First-principles data

crystal  symmetry  system  method  remark  result
monoclinic rubidium lithium zinc oxide (RbLiZnO<sub>2</sub>)  C2/m  Au on the Zn site, 1 in 6  r²SCAN  -  computed widest band gap in the vicinity of the Fermi level 1.929 eV; computed HOMO-LUMO gap 0.539 eV
monoclinic CuAg<sub>3</sub>Zn<sub>2</sub>Si<sub>2</sub>S<sub>8</sub>  C2  -  HSE06  -  formation energy from the elements -0.64 eV per atom
tetragonal Al<sub>2</sub>NP  P-4m2  neutral Cu interstitial, 32-atom cell  r²SCAN  -  density of states N(E) averaged over approximately E<sub>F</sub> ± 0.4 eV 0.071 states/eV per atom
Sc3Si2  P4/mbm  neutral Sc vacancy (4-fold site), 30-atom cell  r²SCAN  -  average outward breathing displacement of the defect's nearest neighbours 0.104 angstrom; maximum host-atom displacement 0.112 angstrom
triclinic titanium tin platinum selenide (TiSn<sub>2</sub>PtSe<sub>8</sub>)  P1  neutral Sn on the Se site (site 3 of 8), 24-atom cell  vdW-DF2  -  density of states N(E) averaged over approximately E<sub>F</sub> ± 0.4 eV 0.310 states/eV per atom
alpha-PbO2-type SnO<sub>2</sub>  -  Y on the Sn site, 1 in 8  PBEsol  -  ΔE<sub>sub</sub> -2.54 eV
Ga2AlNP2  I-4m2  (100) surface, 3.6 Å film  HSE06  -  E<sub>vac</sub> − E<sub>CBM</sub> 3.65 eV
ZrNbCAs  P-3m1  neutral As-on-C antisite (next to 6 Zr), 32-atom cell  r²SCAN  -  average outward breathing displacement of the defect's nearest neighbours 0.168 angstrom; maximum host-atom displacement 0.168 angstrom
rhombohedral titanium chromium telluride (TiCr<sub>3</sub>Te<sub>8</sub>)  R-3m  -  r²SCAN+rVV10  doubtful: differences from other cells or methods may come from unequal k-meshes, smearings or other settings  spin polarization near E<sub>F</sub> 31.46 %
rhombohedral tin antimonide (SnSb<sub>3</sub>)  R-3m  -  PBEsol  -  computed band gap 0.00 eV
orthorhombic Sc<sub>4</sub>Sb<sub>3</sub>Se  Cmmm  neutral H interstitial, 32-atom cell, from the pure elements  r²SCAN+SOC  doubtful: it includes the strain energy of another functional's geometry  E<sub>f</sub> 0.59 eV
intermetallic La<sub>2</sub>Rh<sub>2</sub>Zn  -  film, in (001) orientation,, about 12 Å thick (on the ordered crystal's own axes)  PBEsol  -  electron work function 3.57 eV